{"formula": "monoclinic Sr2VF7", "sg": "P21/c", "xc": "r2SCAN+U", "site moments (V) [μB]": 1.56}
{"formula": "monoclinic Rb3CeU2S6", "sg": "C2/m", "xc": "r2SCAN+rVV10", "site moments (Ce) [μB]": 1.08, "site moments (U) [μB]": 2.55}
{"formula": "monoclinic Y2Sc3Rh2", "sg": "C2/m", "xc": "DFT (r2SCAN)", "site moments (Y) [μB]": 0.09}
{"formula": "monoclinic PuSbOS2", "sg": "P21/m", "xc": "r2SCAN+rVV10", "site moments (Pu) [μB]": 4.18, "site moments (O) [μB]": -0.04}
{"formula": "hexagonal PuTa4O11", "sg": "P6322", "xc": "r2SCAN+U", "site moments (Pu) [μB]": 4.68}
{"formula": "CaCoSi4O10", "sg": "Ccce", "xc": "r2SCAN+U", "site moments (Co) [μB]": 2.56}
{"formula": "orthorhombic Na2YVF8", "sg": "Cmmm", "xc": "r2SCAN+U", "site moments (V) [μB]": 1.51}
{"formula": "tetragonal TlAmMo2O8", "sg": "P4/nnc", "xc": "DFT (r2SCAN)", "site moments (Am) [μB]": 5.51}